We ran SevenNet-0 (machine-learned potential) on Sr2Ca2Sb2Se (I4/mmm) and found that its volume is 35 Å³ per atom.
When Co7Ag (Fm-3m) is calculated with PBEsol, the density of states within about 0.2 eV of the Fermi level is 1.215 states/eV per atom, the spin polarisation near the Fermi level is -77.62 %, the shear modulus (Hill average) is 98.44 GPa, the Young's modulus (Hill average) is 256.8 GPa, the elastic constant C11 is 291.6 GPa and the elastic constant C12 is 181.8 GPa.
When Ni7PdIn4 (P-6m2) is calculated with MACE-MPA-0 (machine-learned potential), the elastic constant C11 is 166.0 GPa, the elastic constant C12 is 189.0 GPa, the elastic constant C13 is 52.25 GPa, the elastic constant C33 is 255.7 GPa and the elastic constant C44 is 12.92 GPa.
When V5Si (Cmmm) (+2% biaxial strain in the (001) plane, other dimensions held) is calculated with r²SCAN, the mean distance to the nearest neighbour is 2.572 Å, the shortest distance from Si to its first shell of neighbours is 2.602 Å and the longest distance from Si to its first shell of neighbours is 3.126 Å.